## HfO2(001) (monoclinic, aminated, 3.8 bridging NH2 + 3.8 bridging OH per nm²), surface O atom (bonded to 2 Hf, and to B of the adsorbate; 0.3 Å below the adsorbate-free surface's top heavy atom) beside intact adsorbed BF3, areal coverage of 0.95 per square nanometer
r2SCAN+rVV10 results
remark: the surface is metastable, as it has a lower form
d_min(O–Hf): 2.03 Å
longest O-Hf bond distance: 2.16 Å
O–B bond length to the adsorbate: 1.46 Å